Computed values

1. monoclinic HfO2 (space group P2_1/c), lithium-aluminum pair (Li_i–Al_Hf), charge 0: r2SCAN Bader charge of one O atom 3.8 Å from the defect center -1.36 e, Bader charge of one O atom 5.3 Å from the defect center -1.29 e, Bader charge of one O atom 5.9 Å from the defect center -1.30 e